Rb4CsI5 (space group Immm, No. 71)
functional: PET-OMat-S+D3(BJ) (machine-learned potential)
shear modulus (Hill average): 4.80 GPa
Young's modulus (Hill average): 12.56 GPa
Poisson's ratio (Hill average): 0.309
longitudinal speed of sound in a polycrystal: 2.188 km/s
transverse speed of sound in a polycrystal: 1.149 km/s
elastic Debye temperature: 103.4 K

FePt9Cu2 (space group P4/mmm, No. 123)
functional: PET-OMat-S (machine-learned potential)
shear modulus (Hill average): 70.84 GPa
Young's modulus (Hill average): 190.4 GPa
elastic constant C11: 265.2 GPa
elastic constant C12: 171.5 GPa
elastic constant C13: 173.3 GPa
elastic constant C33: 266.7 GPa

Zn2SSe (space group I-42d)
functional: PBEsol
shear modulus (Hill average): 31.49 GPa
Young's modulus (Hill average): 82.40 GPa
elastic constant C11: 97.30 GPa
elastic constant C12: 58.52 GPa
elastic constant C13: 58.79 GPa

BaLi2Al (space group Cmcm)
functional: MACE-MPA-0 (machine-learned potential)
shear modulus (Hill average): 9.14 GPa
Young's modulus (Hill average): 23.59 GPa
Poisson's ratio (Hill average): 0.290
longitudinal speed of sound in a polycrystal: 3.445 km/s
transverse speed of sound in a polycrystal: 1.874 km/s
elastic Debye temperature: 204.0 K

HfSiC2 (space group P63mc, No. 186)
functional: PET-OMAD-S (machine-learned potential)
shear modulus (Hill average): 58.13 GPa
Young's modulus (Hill average): 156.3 GPa
elastic constant C11: 276.9 GPa
elastic constant C12: 100.5 GPa
elastic constant C13: 122.7 GPa
elastic constant C33: 265.9 GPa

HfCoNi4 (space group F-43m, No. 216)
functional: PET-OMat-S (machine-learned potential)
shear modulus (Hill average): 89.10 GPa
Young's modulus (Hill average): 230.2 GPa
elastic constant C11: 285.3 GPa
elastic constant C12: 133.4 GPa
elastic constant C44: 99.11 GPa
Poisson's ratio (Hill average): 0.292

BiVF6 (space group Fm-3m, No. 225)
functional: PET-OMat-S (machine-learned potential)
shear modulus (Hill average): 30.69 GPa
Young's modulus (Hill average): 81.76 GPa
elastic constant C11: 206.9 GPa
elastic constant C12: 18.26 GPa
elastic constant C44: 11.02 GPa
Poisson's ratio (Hill average): 0.332

NaLiGe2Cl6 (space group R3, No. 146)
functional: r2SCAN
shear modulus (Hill average): 4.77 GPa
Young's modulus (Hill average): 12.17 GPa
elastic constant C11: 16.18 GPa
elastic constant C12: 8.10 GPa
elastic constant C13: 5.03 GPa

NiAu4Cu3 (space group Pmmm, No. 47)
functional: EAM (force field)
remark: doubtful: it relaxed to a cell whose proportions differ from the given one's by over 8%
shear modulus (Hill average): 32.87 GPa
Young's modulus (Hill average): 90.51 GPa
Poisson's ratio (Hill average): 0.377
longitudinal speed of sound in a polycrystal: 3.325 km/s
transverse speed of sound in a polycrystal: 1.478 km/s
elastic Debye temperature: 204.5 K

TlSbTe2 (space group R3m, No. 160)
functional: PBEsol
shear modulus (Hill average): 16.82 GPa
Young's modulus (Hill average): 43.41 GPa
elastic constant C11: 54.01 GPa
elastic constant C12: 23.00 GPa
elastic constant C13: 25.31 GPa
elastic constant C33: 56.41 GPa

Sr2Mg2ZnAu3In4 (space group Cm, No. 8)
functional: SevenNet-l3i5 (machine-learned potential)
shear modulus (Hill average): 12.05 GPa
Young's modulus (Hill average): 33.21 GPa
Poisson's ratio (Hill average): 0.378
longitudinal speed of sound in a polycrystal: 2.844 km/s
transverse speed of sound in a polycrystal: 1.261 km/s
elastic Debye temperature: 146.0 K

Ir7Cd (space group Fm-3m)
functional: GFN1-xTB (tight binding)
shear modulus (Hill average): 95.25 GPa
Young's modulus (Hill average): 245.2 GPa
elastic constant C11: 277.2 GPa
elastic constant C12: 149.3 GPa
elastic constant C44: 124.4 GPa
Poisson's ratio (Hill average): 0.287

Hf6PtSn (space group P-3)
functional: PET-MAD-S 1.6 (machine-learned potential)
shear modulus (Hill average): 50.97 GPa
Young's modulus (Hill average): 132.7 GPa
highest zone-centre vibration of the computed cell: 197.9 cm⁻¹
energy relative to the Pm-3 order: -13.33 meV/atom
Poisson's ratio (Hill average): 0.302
longitudinal speed of sound in a polycrystal: 3.582 km/s

LuCoAl4 (space group Cmcm, No. 63)
functional: PET-OMat-S (machine-learned potential)
shear modulus (Hill average): 53.09 GPa
Young's modulus (Hill average): 134.4 GPa
Poisson's ratio (Hill average): 0.266
longitudinal speed of sound in a polycrystal: 5.438 km/s
transverse speed of sound in a polycrystal: 3.072 km/s
elastic Debye temperature: 397.1 K

AgBiS (space group P1, No. 1)
functional: PBEsol
shear modulus (Hill average): 11.04 GPa
Young's modulus (Hill average): 30.68 GPa
Poisson's ratio (Hill average): 0.390
longitudinal speed of sound in a polycrystal: 2.807 km/s
transverse speed of sound in a polycrystal: 1.191 km/s
elastic Debye temperature: 137.4 K

LiBi4Ta3O14 (space group C2/c, No. 15)
functional: MACE-MPA-0 (machine-learned potential)
shear modulus (Hill average): 57.37 GPa
Young's modulus (Hill average): 145.2 GPa
Poisson's ratio (Hill average): 0.265
longitudinal speed of sound in a polycrystal: 4.546 km/s
transverse speed of sound in a polycrystal: 2.569 km/s
elastic Debye temperature: 353.2 K

CoPdFe (space group Imm2)
functional: MACE-MPA-0 (machine-learned potential)
shear modulus (Hill average): 45.27 GPa
Young's modulus (Hill average): 124.0 GPa
Poisson's ratio (Hill average): 0.369
longitudinal speed of sound in a polycrystal: 4.834 km/s
transverse speed of sound in a polycrystal: 2.202 km/s
elastic Debye temperature: 313.4 K

Cs2TlCrF6 (space group Fm-3m, No. 225)
functional: MACE-MPA-0 (machine-learned potential)
shear modulus (Hill average): 13.35 GPa
Young's modulus (Hill average): 34.64 GPa
elastic constant C11: 60.36 GPa
elastic constant C12: 12.52 GPa
elastic constant C44: 8.84 GPa
Poisson's ratio (Hill average): 0.297

SrSnHf2O6 (space group R3, No. 146)
functional: MACE-MPA-0 (machine-learned potential)
shear modulus (Hill average): 26.74 GPa
Young's modulus (Hill average): 68.89 GPa
elastic constant C11: 161.8 GPa
elastic constant C12: 80.41 GPa
elastic constant C13: 37.84 GPa
elastic constant C33: 34.14 GPa

RuNiCu3Al5 (space group P4mm, No. 99)
functional: MACE-MPA-0 (machine-learned potential)
shear modulus (Hill average): 64.92 GPa
Young's modulus (Hill average): 169.7 GPa
elastic constant C11: 207.8 GPa
elastic constant C12: 116.5 GPa
elastic constant C13: 118.3 GPa
elastic constant C33: 195.0 GPa

Sc4Se (space group Cmce, No. 64)
functional: SevenNet-0 (machine-learned potential)
shear modulus (Hill average): 26.56 GPa
Young's modulus (Hill average): 70.01 GPa
Poisson's ratio (Hill average): 0.318
longitudinal speed of sound in a polycrystal: 5.287 km/s
transverse speed of sound in a polycrystal: 2.731 km/s
elastic Debye temperature: 315.0 K

W2NiAl3 (space group R-3m, No. 166)
functional: SevenNet-0 (machine-learned potential)
shear modulus (Hill average): 75.26 GPa
Young's modulus (Hill average): 199.8 GPa
elastic constant C11: 311.8 GPa
elastic constant C12: 162.7 GPa
elastic constant C13: 126.1 GPa
elastic constant C33: 290.1 GPa

Nb3Cr2Mo4 (space group P-3m1, No. 164), lattice fixed to that of Nb3W2Mo4
functional: r2SCAN
shear modulus (Hill average): 73.55 GPa
Young's modulus (Hill average): 194.2 GPa
elastic constant C11: 274.1 GPa
elastic constant C12: 120.2 GPa
elastic constant C13: 147.0 GPa
elastic constant C33: 245.0 GPa

Pt2NiAgAl8 (space group P2/m, No. 10)
functional: MACE-MPA-0 (machine-learned potential)
shear modulus (Hill average): 28.51 GPa
Young's modulus (Hill average): 79.19 GPa
Poisson's ratio (Hill average): 0.389
longitudinal speed of sound in a polycrystal: 4.661 km/s
transverse speed of sound in a polycrystal: 1.987 km/s
elastic Debye temperature: 272.3 K

Mg3HgSe4 (space group Pmm2, No. 25)
functional: r2SCAN
shear modulus (Hill average): 16.70 GPa
Young's modulus (Hill average): 45.09 GPa
Poisson's ratio (Hill average): 0.350
longitudinal speed of sound in a polycrystal: 3.995 km/s
transverse speed of sound in a polycrystal: 1.919 km/s

Co4Pd (space group R-3m)
functional: MACE-MPA-0 (machine-learned potential)
shear modulus (Hill average): 92.85 GPa
Young's modulus (Hill average): 238.6 GPa
elastic constant C11: 335.0 GPa
elastic constant C12: 133.3 GPa
elastic constant C13: 93.21 GPa
elastic constant C33: 353.8 GPa

ZnWN2 (space group P63mc, No. 186)
functional: MACE-MPA-0 (machine-learned potential)
shear modulus (Hill average): 81.17 GPa
Young's modulus (Hill average): 218.8 GPa
elastic constant C11: 403.1 GPa
elastic constant C12: 183.7 GPa
elastic constant C13: 121.1 GPa
elastic constant C33: 496.6 GPa

Ni3Pt4Cu (space group P4/mmm, No. 123)
functional: MACE-MPA-0 (machine-learned potential)
shear modulus (Hill average): 79.06 GPa
Young's modulus (Hill average): 210.3 GPa
elastic constant C11: 341.0 GPa
elastic constant C12: 123.3 GPa
elastic constant C13: 171.7 GPa
elastic constant C33: 248.0 GPa

Nb4WCr3N4 (space group Amm2, No. 38)
functional: MACE-MPA-0 (machine-learned potential)
shear modulus (Hill average): 122.5 GPa
Young's modulus (Hill average): 322.8 GPa
Poisson's ratio (Hill average): 0.318
longitudinal speed of sound in a polycrystal: 7.074 km/s
transverse speed of sound in a polycrystal: 3.655 km/s
elastic Debye temperature: 538.4 K

InAl4P2As3 (space group I-4m2, No. 119)
functional: SevenNet-0 (machine-learned potential)
shear modulus (Hill average): 30.87 GPa
Young's modulus (Hill average): 80.95 GPa
elastic constant C11: 121.5 GPa
elastic constant C12: 39.25 GPa
elastic constant C13: 55.06 GPa
elastic constant C33: 102.2 GPa

Cr4AlGa (space group P4/nmm, No. 129)
functional: PET-OMat-S (machine-learned potential)
shear modulus (Hill average): 90.98 GPa
Young's modulus (Hill average): 212.1 GPa
elastic constant C11: 203.5 GPa
elastic constant C12: 37.52 GPa
elastic constant C13: 65.22 GPa
elastic constant C33: 213.0 GPa

V10Os (space group C2/m, No. 12)
functional: MACE-MPA-0 (machine-learned potential)
shear modulus (Hill average): 56.50 GPa
Young's modulus (Hill average): 155.9 GPa
Poisson's ratio (Hill average): 0.380
longitudinal speed of sound in a polycrystal: 6.098 km/s
transverse speed of sound in a polycrystal: 2.685 km/s
elastic Debye temperature: 379.2 K